tetragonal polymorph of Hf0.5Zr0.5O2 (P42/nmc) with titanium replacing 6.25% of the host cations, fully relaxed, single Hf15Zr15Ti2O64 SQS by r2SCAN+rVV10 → effective coordination number around Ti 4.3, mean bond length around Ti 1.893 Å, effective coordination number around Hf 6.4, mean bond length around Hf 2.126 Å, effective coordination number around Zr 6.6, mean bond length around Zr 2.148 Å
3C-SiC, Be-on-C substitution by r²SCAN (remark: this charge state isn't settled) → QTAIM charge of the Be atom with the defect in the +2 charge state 1.56 e, QTAIM charge of the Be atom with the defect in the +1 charge state 1.34 e, QTAIM charge of the Be atom with the defect in the 0 charge state 1.34 e